Computed values

r²SCAN+rVV10 predicts that hexagonal GeO$_2$ (remark: doubtful: it includes the strain energy of another functional's geometry) has a ΔE$_f$ of -1.8 eV per atom. In experiments on it, the formation enthalpy is -131.7 kcal/mol, or -1.904 eV/atom (quartz type).
SevenNet-0 (machine-learned potential) predicts that TaLi$_3$O$_4$ (I4/mmm) has a ΔE$_f$ of -2.5 eV per atom.